PBE0 predicts that La2NiCdO6 (space group R3) (R3-ordered, unlike-pair fraction 71%) has a computed energy band gap of 3.6 eV.
DFT-PBEsol gives BaSrPdAg3Ga4 (space group I212121) (ε_[001] = +3%, uniaxial) a density of states within about 0.4 eV of the Fermi energy of 0.535 states/eV per atom, a strain energy of 1.887 meV/atom and a longitudinal stress in uniaxial tension (+) or compression (−) of 1.055 GPa.
WC gives TaAu3 (space group Pm-3m) a density of states within about 0.2 eV of the Fermi energy of 1.728 states/eV per atom and a ⟨vF⟩ of 2.069 10⁵ m/s.
hybrid DFT (HSE06) predicts that InPd6Te (space group P4/mmm) (ε_[110] = +2%, uniaxial) has a density of states within about 0.2 eV of the Fermi energy of 0.306 states/eV per atom, a strain energy of 2.434 meV/atom and a longitudinal stress in uniaxial tension (+) or compression (−) of 2.360 GPa.